A neutral vacant nitrogen site (Va$_{\mathrm{N}}$) (next to 1 Al and 3 Ga) in trigonal GaAl$_{2}$N$_{2}$P (space group P3m1) (24-atom supercell, referenced to the pure elements) was studied in LDA (remark: doubtful: it includes the strain energy of another functional's geometry), where its formation energy equals 3.25 eV.

A neutral antimony-on-nickel antisite defect (Sb$_{\mathrm{Ni}}$) (site 1 of 2) in hexagonal Ni$_{6}$InSb (space group P$\bar{6}$m2) (24-atom supercell, referenced to the pure elements) was studied in PBEsol, where its formation energy equals 1.65 eV.

A neutral arsenic-on-indium antisite defect (As$_{\mathrm{In}}$) (site 2 of 5) in monoclinic In$_{5}$GaAs$_{3}$Sb$_{3}$ (space group Cm) (36-atom supercell, referenced to the pure elements) was studied in r2SCAN (remark: doubtful), where its formation energy equals 1.58 eV.

Within r2SCAN, a neutral vacant oxygen site (Va$_{\mathrm{O}}$) in cubic Ca$_{2}$BiO$_{4}$ (space group Fd$\bar{3}$m) (56-atom supercell, referenced to the pure elements) is found to have a formation energy of 1.20 eV.

Within PBEsol, a neutral titanium-on-molybdenum antisite defect (Ti$_{\mathrm{Mo}}$) (next to 6 Mo and 2 Ti) in tetragonal TiMo$_{8}$ (space group I4/mmm) (27-atom supercell, Ti-rich conditions) is found to have a formation energy of -0.40 eV.

A neutral Ta-on-Nb antisite in TaNbCo3Al3 (space group P4mm) (32-atom cell, from the pure elements) was studied in PBEsol, where its formation energy equals 0.17 eV.

A neutral vacant cobalt site (Va$_{\mathrm{Co}}$) in trigonal Co$_{2}$In$_{3}$ (space group P$\bar{3}$m1) (30-atom supercell, In-rich conditions) was studied in MACE-MPA-0 (machine-learned potential), where its formation energy equals -0.06 eV.

Within HSE06, neutral hydrogen in an interstitial position (H$_{\mathrm{i}}$) in cubic IrPdSi (space group F$\bar{4}$3m) (48-atom supercell, referenced to the pure elements) (remark: doubtful: it includes the strain energy of another functional's geometry) is found to have a formation energy of 0.42 eV.

Within HSE06, a neutral indium-on-titanium antisite defect (In$_{\mathrm{Ti}}$) (next to 4 In and 4 Ti) in cubic Ti$_{3}$In (space group Fm$\bar{3}$m) (32-atom supercell, Ti-rich conditions) (remark: doubtful: it includes the strain energy of another functional's geometry) is found to have a formation energy of 0.79 eV.

Within r2SCAN, a neutral molybdenum-on-vanadium antisite defect (Mo$_{\mathrm{V}}$) in cubic V$_{6}$MoAl (space group Pm$\bar{3}$) (32-atom supercell, referenced to the pure elements) is found to have a formation energy of -0.12 eV.

Within PBEsol, a neutral zirconium-on-niobium antisite defect (Zr$_{\mathrm{Nb}}$) in tetragonal Zr$_{4}$NbN$_{4}$ (space group I4/m) (36-atom supercell, referenced to the pure elements) is found to have a formation energy of -0.59 eV.

A neutral vacant gold site (Va$_{\mathrm{Au}}$) (next to 3 Au, 4 Rh and 7 Zn) in trigonal Rh$_{2}$Au$_{3}$Zn$_{4}$ (space group P$\bar{3}$m1) (36-atom supercell, referenced to the pure elements) was studied in LDA (remark: doubtful: it includes the strain energy of another functional's geometry), where its formation energy equals 1.49 eV.

Within PBEsol, a neutral vacant tantalum site (Va$_{\mathrm{Ta}}$) in orthorhombic TaNbW$_{2}$ (space group Pmmm) (32-atom supercell, referenced to the pure elements) is found to have a formation energy of 3.88 eV.

A neutral Zn-on-Bi antisite in Pd6ZnBi (space group P4/mmm) (32-atom cell, from the pure elements) was studied in SevenNet-0 (machine-learned potential), where its formation energy equals -0.25 eV.

A neutral vacant hydrogen site (Va$_{\mathrm{H}}$) (9-fold site) in trigonal GdH$_{3}$ (space group P$\bar{3}$c1) (24-atom supercell, Gd-rich conditions) was studied in PBEsol, where its formation energy equals 0.09 eV.

Within PET-OMat-S (machine-learned potential), a neutral copper-on-platinum antisite defect (Cu$_{\mathrm{Pt}}$) (next to 3 Au, 6 Cu and 3 Pt) in monoclinic Pt$_{3}$Au$_{2}$Cu$_{4}$ (space group C2/m) (36-atom supercell, referenced to the pure elements) is found to have a formation energy of -0.09 eV.

A neutral O vacancy (site 2 of 6) in Sc3ZrO6 (space group P21/m) (40-atom cell, from the pure elements) was studied in r2SCAN+rVV10, where its formation energy equals 7.29 eV.

A neutral vacant tellurium site (Va$_{\mathrm{Te}}$) in trigonal Hf$_{3}$S$_{4}$Te$_{2}$ (space group P$\bar{3}$m1) (36-atom supercell, referenced to the pure elements) was studied in rev-vdW-DF2 (remark: doubtful: it includes the strain energy of another functional's geometry), where its formation energy equals 3.05 eV.

Within HSE06, a neutral vacant yttrium site (Va$_{\mathrm{Y}}$) in tetragonal YNiSi (space group I4$_{1}$md) (30-atom supercell, referenced to the pure elements) (remark: doubtful: it includes the strain energy of another functional's geometry) is found to have a formation energy of 5.02 eV.

The neutral cadmium self-interstitial (Cd$_{\mathrm{i}}$) in trigonal CdGeTeO$_{6}$ (space group P312) (27-atom supercell, referenced to the pure elements) was studied in LAK (remark: doubtful: it includes the strain energy of another functional's geometry), where its formation energy equals 3.56 eV.

Within OFR2, a neutral strontium-on-platinum antisite defect (Sr$_{\mathrm{Pt}}$) (site 1 of 3) in tetragonal Sr$_{2}$Pt$_{4}$Zn$_{3}$In (space group P$\bar{4}$m2) (30-atom supercell, referenced to the pure elements) (remark: doubtful: it includes the strain energy of another functional's geometry) is found to have a formation energy of 2.10 eV.

A neutral gold-on-indium antisite defect (Au$_{\mathrm{In}}$) (13-fold site) in trigonal Ni$_{6}$AuAg$_{3}$In$_{2}$ (space group P3m1) (36-atom supercell, referenced to the pure elements) was studied in HSE06 (remark: doubtful: it includes the strain energy of another functional's geometry), where its formation energy equals 0.75 eV.

A neutral Ag vacancy (site 1 of 3) in Ag5SnSe6 (space group C2/m) (36-atom cell, from the pure elements) was studied in PET-OMAD-S (machine-learned potential), where its formation energy equals 0.41 eV.

Neutral hydrogen in an interstitial position (H$_{\mathrm{i}}$) in hexagonal RhCo$_{3}$ (space group P6$_{3}$/mmc) (24-atom supercell, Co-rich conditions) was studied in HSE06 (remark: doubtful: it includes the strain energy of another functional's geometry), where its formation energy equals -0.42 eV.